First-principles data

- Mg$_{2}$ScZrAu$_{2}$Ag$_{2}$ (space group P-4m2, tetragonal): PET-OMat-S (machine-learned potential) mean atomic volume 19.0 Å³ per atom
- CsC2O2 (space group C2/m), -1.2% uniaxial strain along [010]: MS1 E$_{strained}$ − E$_{unstrained}$ 0.321 meV/atom, stress along the uniaxial loading direction (positive for tension) -0.304 GPa
- MgZrN$_{2}$ (magnesium zirconium nitride) (space group R-3m, rhombohedral), under 10 GPa: vdW-DF-C09 mean atomic volume 10.9 Å³ per atom
- Sn$_{4}$GeTe$_{5}$ (space group I4, tetragonal): DFT (r2SCAN) mean atomic volume 31.7 Å³ per atom